Simulation summary

P3221 SiO2(10-10) on Im-3m W(110)
functional: r2SCAN+rVV10
remark: an idealized interface; this method failed its lab check
relaxed-ion A/C of the interface: -2.1 m²/F
relaxed-ion EOT penalty: -0.7 angstrom